First-principles data

crystal; system; theory; remark; ¹⁷O C_Q [MHz]
amorphous InGaZnO4 generated with a cooling rate of 270 K/ps; O atom (bonded to 2 In and 3 Zn at 2.08 to 2.33 Å), defect-free quenched configuration #4; r2SCAN with semicore states; "such values missed their lab check; a learned potential made the glass"; 2.23